clean amorphous HfO2 surface, surface O atom (bonded to H and 2 Hf; 0.4 Å below the adsorbate-free surface's top heavy atom) beside reacted MeOH (split into CH3O (on Hf) and H (on O)), surface coverage 0.84 nm⁻² by r2SCAN ΔSCF on r2SCAN+rVV10 geometries (remark: its lab check passed, but had no case like this; one small patch, and a learned potential made the glass; other products may be lower) -> BE(O 1s) relative to E_vac of the surface prior to adsorption (single-line experimental calibration) 537.28 eV, O 1s binding energy shift relative to the substrate peak 1.67 eV, initial-state part of BE(O 1s) − BE(substrate O 1s) 0.56 eV, final-state contribution to the O 1s core-level shift relative to the substrate peak 1.11 eV